Computed values

| crystal | symmetry | method | result |
|---|---|---|---|
| lithium zirconium phosphide (LiZr₅P₆) | #12 | DFT-r2SCAN | mean atoms-in-molecules (AIM) charge on Li 0.89 e; mean atoms-in-molecules (AIM) charge on Zr 1.81 e; mean atoms-in-molecules (AIM) charge on P -1.66 e |
| scandium ruthenium arsenide (Sc₆RuAs₂) | #189 | DFT-r2SCAN | mean atoms-in-molecules (AIM) charge on Sc 1.34 e; mean atoms-in-molecules (AIM) charge on Ru -3.69 e; mean atoms-in-molecules (AIM) charge on As -2.17 e |
| platinum iodide (Pt₃I₈) | #92 | r2SCAN+rVV10 | mean atoms-in-molecules (AIM) charge on Pt 0.01 e; mean atoms-in-molecules (AIM) charge on I 0.00 e |
| TiIn₂ intermetallic | #65 | DFT-r2SCAN | mean atoms-in-molecules (AIM) charge on Ti 0.99 e; mean atoms-in-molecules (AIM) charge on In -0.49 e |
| rubidium lithium mercury bromide (Rb₂LiHgBr₅) | #36 | r2SCAN+rVV10 | mean atoms-in-molecules (AIM) charge on Rb 0.84 e; mean atoms-in-molecules (AIM) charge on Li 0.90 e; mean atoms-in-molecules (AIM) charge on Hg 0.77 e; mean atoms-in-molecules (AIM) charge on Br -0.67 e |
| strontium manganese tantalum oxide (Sr₂MnTaO₆) | #12 | r2SCAN+U | mean atoms-in-molecules (AIM) charge on Sr 1.63 e; mean atoms-in-molecules (AIM) charge on Mn 1.87 e; mean atoms-in-molecules (AIM) charge on Ta 2.97 e; mean atoms-in-molecules (AIM) charge on O -1.35 e |
| barium iridium oxide (Ba₃Ir₂O₇) | #139 | DFT-r2SCAN | mean atoms-in-molecules (AIM) charge on Ba 1.57 e; mean atoms-in-molecules (AIM) charge on Ir 1.76 e; mean atoms-in-molecules (AIM) charge on O -1.17 e |
| CaZrSiO₅ | #15 | DFT-r2SCAN | mean atoms-in-molecules (AIM) charge on Ca 1.65 e; mean atoms-in-molecules (AIM) charge on Zr 2.72 e; mean atoms-in-molecules (AIM) charge on Si 3.31 e; mean atoms-in-molecules (AIM) charge on O -1.54 e |
| Ni₅Zn₂GeB₂ | #127 | DFT-r2SCAN | mean atoms-in-molecules (AIM) charge on Ni -0.11 e; mean atoms-in-molecules (AIM) charge on Zn 0.56 e; mean atoms-in-molecules (AIM) charge on Ge -0.04 e; mean atoms-in-molecules (AIM) charge on B -0.28 e |
| TaFe₅Pt₆ intermetallic | #65 | DFT-r2SCAN | mean atoms-in-molecules (AIM) charge on Ta 1.64 e; mean atoms-in-molecules (AIM) charge on Fe 0.69 e; mean atoms-in-molecules (AIM) charge on Pt -0.85 e |
| LiVOF₄ | #14 | DFT-r2SCAN | mean atoms-in-molecules (AIM) charge on Li 0.93 e; mean atoms-in-molecules (AIM) charge on V 2.46 e; mean atoms-in-molecules (AIM) charge on O -0.70 e; mean atoms-in-molecules (AIM) charge on F -0.67 e |
| silver gold gallium telluride (AgAu₂GaTe₄) | #121 | r2SCAN+rVV10 | mean atoms-in-molecules (AIM) charge on Ag 0.11 e; mean atoms-in-molecules (AIM) charge on Au -0.25 e; mean atoms-in-molecules (AIM) charge on Ga 0.64 e; mean atoms-in-molecules (AIM) charge on Te -0.06 e |
| NaSrAlF6 | Pna21 | DFT-r2SCAN | mean atoms-in-molecules (AIM) charge on Na 0.91 e; mean atoms-in-molecules (AIM) charge on Sr 1.76 e; mean atoms-in-molecules (AIM) charge on Al 2.63 e; mean atoms-in-molecules (AIM) charge on F -0.88 e |
| Sr₃Pt₄In₂ intermetallic | #12 | DFT-r2SCAN | mean atoms-in-molecules (AIM) charge on Sr 1.39 e; mean atoms-in-molecules (AIM) charge on Pt -1.20 e; mean atoms-in-molecules (AIM) charge on In 0.31 e |
| Y6As2TeS3 | C2/m | DFT-r2SCAN | mean atoms-in-molecules (AIM) charge on Y 1.74 e; mean atoms-in-molecules (AIM) charge on As -1.97 e; mean atoms-in-molecules (AIM) charge on Te -1.44 e; mean atoms-in-molecules (AIM) charge on S -1.69 e |
| MgPd5Zn6 | Immm | DFT-r2SCAN | mean atoms-in-molecules (AIM) charge on Mg 1.59 e; mean atoms-in-molecules (AIM) charge on Pd -0.65 e; mean atoms-in-molecules (AIM) charge on Zn 0.28 e |
| Ag2FeI4 | I-42m | r2SCAN+U+rVV10 | mean atoms-in-molecules (AIM) charge on Ag 0.33 e; mean atoms-in-molecules (AIM) charge on Fe 1.03 e; mean atoms-in-molecules (AIM) charge on I -0.42 e |
| La7Mg | Fm-3m | DFT-r2SCAN | mean atoms-in-molecules (AIM) charge on La 0.08 e; mean atoms-in-molecules (AIM) charge on Mg -0.56 e |
| C₁₈H₁₈O₅ | #5 | r2SCAN+rVV10 | mean atoms-in-molecules (AIM) charge on C 0.26 e; mean atoms-in-molecules (AIM) charge on H 0.06 e; mean atoms-in-molecules (AIM) charge on O -1.17 e |
| titanium molybdenum antimonide (TiMoSb₄) | #8 | DFT-r2SCAN | mean atoms-in-molecules (AIM) charge on Ti 1.27 e; mean atoms-in-molecules (AIM) charge on Mo 0.35 e; mean atoms-in-molecules (AIM) charge on Sb -0.40 e |
| barium silicide (BaSi₆) | #63 | DFT-r2SCAN | mean atoms-in-molecules (AIM) charge on Ba 1.23 e; mean atoms-in-molecules (AIM) charge on Si -0.20 e |
| Ni₂SiAs | #61 | DFT-r2SCAN | mean atoms-in-molecules (AIM) charge on Ni -0.16 e; mean atoms-in-molecules (AIM) charge on Si 0.49 e; mean atoms-in-molecules (AIM) charge on As -0.16 e |
| TlCrO3 | Pnma | r2SCAN+U | mean atoms-in-molecules (AIM) charge on Tl 1.61 e; mean atoms-in-molecules (AIM) charge on Cr 1.89 e; mean atoms-in-molecules (AIM) charge on O -1.17 e |
| LaMgGa₆ intermetallic | #25 | DFT-r2SCAN | mean atoms-in-molecules (AIM) charge on La 1.38 e; mean atoms-in-molecules (AIM) charge on Mg 1.56 e; mean atoms-in-molecules (AIM) charge on Ga -0.49 e |
| TaNb₂Sn intermetallic | #123 | DFT-r2SCAN | mean atoms-in-molecules (AIM) charge on Ta 0.06 e; mean atoms-in-molecules (AIM) charge on Nb 0.34 e; mean atoms-in-molecules (AIM) charge on Sn -0.75 e |
| Hf2ZrInB | P4/mmm | DFT-r2SCAN | mean atoms-in-molecules (AIM) charge on Hf 1.29 e; mean atoms-in-molecules (AIM) charge on Zr 1.36 e; mean atoms-in-molecules (AIM) charge on In -1.50 e; mean atoms-in-molecules (AIM) charge on B -2.45 e |
| barium calcium magnesium phosphide (BaCaMgP₂) | #36 | r2SCAN+rVV10 | mean atoms-in-molecules (AIM) charge on Ba 1.34 e; mean atoms-in-molecules (AIM) charge on Ca 1.40 e; mean atoms-in-molecules (AIM) charge on Mg 1.57 e; mean atoms-in-molecules (AIM) charge on P -2.16 e |
| SrCo₂Al₃ intermetallic | #63 | DFT-r2SCAN | mean atoms-in-molecules (AIM) charge on Sr 1.27 e; mean atoms-in-molecules (AIM) charge on Co -2.08 e; mean atoms-in-molecules (AIM) charge on Al 0.96 e |
| Ca₂Ni₄GaSn₃ intermetallic | #115 | DFT-r2SCAN | mean atoms-in-molecules (AIM) charge on Ca 1.41 e; mean atoms-in-molecules (AIM) charge on Ni -0.59 e; mean atoms-in-molecules (AIM) charge on Ga -0.03 e; mean atoms-in-molecules (AIM) charge on Sn -0.15 e |
| BeAsBr | #63 | r2SCAN+rVV10 | mean atoms-in-molecules (AIM) charge on Be 1.63 e; mean atoms-in-molecules (AIM) charge on As -0.81 e; mean atoms-in-molecules (AIM) charge on Br -0.82 e |
| SrAuBi₃ intermetallic | #31 | r2SCAN+rVV10 | mean atoms-in-molecules (AIM) charge on Sr 1.42 e; mean atoms-in-molecules (AIM) charge on Au -0.82 e; mean atoms-in-molecules (AIM) charge on Bi -0.20 e |
| Ti₅Co₂ intermetallic | #15 | DFT-r2SCAN | mean atoms-in-molecules (AIM) charge on Ti 0.96 e; mean atoms-in-molecules (AIM) charge on Co -2.41 e |